Computed values

monoclinic CaTlSbBr2Cl4 (C2), -3% [001] uniaxial strain by DFT-PBEsol => strain energy 0.879 meV atom⁻¹, uniaxial stress σ (positive in tension) -0.287 GPa
tetragonal Ti2MoNbRu4 (P4/mmm) by rev-vdW-DF2 => average volume per atom 14.9 A^3/atom